Simulation summary

formula, system, functional, remark, s-projected atomic spin population (PAW sphere) [electrons], p spin population ρ_p inside the atom's PAW sphere [electrons], d-orbital spin population in the atom's PAW sphere [electrons]
low-density amorphous InGaZnO4 (5.24 g/cm³), "In atom (neighbours O at 2.12, 2.12, 2.15, 2.16 and 2.23 Å; nearest metal Zn at 3.19 Å; 3.91 Å from the defect) at an O vacancy holding one H (charge 0; as H on metal; the missing O was bonded to 1 In and 2 Zn; nearest metals Zn at 1.8 Å, In at 1.9 Å, Zn at 2.1 Å, Zn at 2.5 Å and Zn at 3.2 Å)", HSE06 on r²SCAN geometries, a learned potential made the glass; this form is never the stable one in HSE06, 0.002, 0.001, 0.000